We ran PET-OMAD-S (machine-learned potential) on a neutral zinc monovacancy in CuZnS2 in P-4m2, #115 (32-atom host supercell, chemical potentials taken from the elemental phases) and found that its formation enthalpy is 3.3 eV. When a neutral O vacancy in LiInO2 in I41/amd (under +1.2% of biaxial strain in the (001) plane, 32-atom cell, from the pure elements) is calculated with MACE-MPA-0+D3(BJ) (machine-learned potential), the formation enthalpy is 4.7 eV.